DFT results

Q: What does HSE03 give for cuprite red copper oxide (+2.4% biaxial strain in the (001) plane)?
A: The calculated bandgap is 1.69 eV.
When unstrained Cu2O (cuprite, Pn-3m) is measured, the band gap is 2.2 eV.

Task: estimate the GGA-PBEsol result for titanium orthosilicate (TiSiO4) (C2/m) (-1.5% uniaxial strain along [010]).
Answer: cell volume per atom 9.9 Å3/atom

Q: What does GGA-PBEsol give for Al3In2Sc2N7 (Cm) (-1.5% biaxial strain in the (001) plane) (remark: doubtful: the cells may differ in a second way, such as a distortion that only some of them made, so their differences needn't come from the stated change)?
A: The strain along the (001) plane normal is 5.462 %.

Task: estimate the GGA-PBE result for a 2D sheet of SnMg2Br6 (-0.8% biaxial strain in its plane).
Answer: conduction band minimum below the vacuum level 3.34 eV